Computed values

Calculations on the reaction Te-O + H2O → Te-OH + H-O of one molecule with one Te-O bond in TeO₂ with an amorphous structure (TS structure for a 2.13 Å scissile bond chosen as representative, where the attacked tellurium has 4 O ligands and the leaving oxygen binds 2 Te at 132° to the bond) with r2SCAN+rVV10 (remark: a learned potential made the glass) yield a Bader charge on Te at the site of attack of 2.37 e, a net atomic charge of the leaving O from Bader analysis of -1.18 e, a net Bader charge on the reacting molecule's O of -1.25 e and a Bader charge on the transferred H atom of 0.64 e.